First-principles data

According to r²SCAN, a lead substitutional on indium in Au2InSr (space group No. 166) (1 in 8) has a near-Fermi-level density of states (DOS, window half-width ≈ 0.4 eV) of 0.445 states/eV per atom.
At the r²SCAN+SOC level, a gold substitutional on platinum (next to 12 Pt) in PdPt7 (space group No. 225) (1 in 28) shows a near-Fermi-level density of states (DOS, window half-width ≈ 0.4 eV) of 1.364 states/eV per atom.